Simulation summary

Within r2SCAN, Al4 Au1 Pd1 Sr2 [Amm2] is found to have an EFG tensor eigenvalue V$_{zz}$ for Au of 16.4 ×10²¹ V/m² and an asymmetry parameter of the electric field gradient at Au of 0.78.
Ir1 Ni6 Zn2 [C2/m] was studied in r2SCAN, where its EFG tensor eigenvalue V$_{zz}$ for Ir equals 4.77 ×10²¹ V/m², its asymmetry parameter of the electric field gradient at Ir equals 0.21, its magnitude of the Ir quadrupole coupling constant equals 94.2 MHz and its maximum iridium nuclear quadrupole resonance (NQR) frequency equals 47.4 MHz.
Ir2 O6 Sr1 [P$\bar{3}$1m] was studied in r2SCAN, where its EFG tensor eigenvalue V$_{zz}$ for Ir equals 5.95 ×10²¹ V/m² and its asymmetry parameter of the electric field gradient at Ir equals 0.68.
Within r2SCAN, Fr1 Pt1 Tl1 [C2/m] is found to have an EFG tensor eigenvalue V$_{zz}$ for Pt of -10.2 ×10²¹ V/m² and an asymmetry parameter of the electric field gradient at Pt of 0.20.
Within r2SCAN, Ag1 Ba3 Sr2 [Immm] is found to have an EFG tensor eigenvalue V$_{zz}$ for Sr of 1.82 ×10²¹ V/m², an asymmetry parameter of the electric field gradient at Sr of 0.31, a magnitude of the Sr quadrupole coupling constant of 13.4 MHz, a maximum strontium nuclear quadrupole resonance (NQR) frequency of 2.22 MHz, an EFG tensor eigenvalue V$_{zz}$ for Ag of 1.64 ×10²¹ V/m² and an asymmetry parameter of the electric field gradient at Ag of 0.83.
Br6 Ca1 Hg1 Rb2 [P2$_{1}$/c] was studied in r²SCAN+rVV10, where its EFG tensor eigenvalue V$_{zz}$ for Hg equals 2.64 ×10²¹ V/m², its asymmetry parameter of the electric field gradient at Hg equals 0.55, its magnitude of the Hg quadrupole coupling constant equals 24.7 MHz and its maximum mercury nuclear quadrupole resonance (NQR) frequency equals 13.0 MHz.
Within r2SCAN, Bi1 F6 Hg1 K1 [P$\bar{3}$1c] is found to have an EFG tensor eigenvalue V$_{zz}$ for Hg of 13.1 ×10²¹ V/m², an asymmetry parameter of the electric field gradient at Hg of 0.00, a magnitude of the Hg quadrupole coupling constant of 122 MHz and a maximum mercury nuclear quadrupole resonance (NQR) frequency of 61.2 MHz.
Within r2SCAN, Co1 Pt4 [R$\bar{3}$m] is found to have an EFG tensor eigenvalue V$_{zz}$ for Co of 1.24 ×10²¹ V/m², a magnitude of the Co quadrupole coupling constant of 12.6 MHz and a maximum cobalt nuclear quadrupole resonance (NQR) frequency of 2.69 MHz.